Calculated properties

* rock-salt calcium polonide: r²SCAN+rVV10 volume 34 Å³/atom
* MnZr3S6 (Cmc21): DFT (r2SCAN) volume 20 Å³/atom
* intermetallic Ti4GaAl5 (#83): DFT (r2SCAN) volume 16 Å³/atom
* Cs2CuH4F10 (#14): DFT (r2SCAN) volume 14 Å³/atom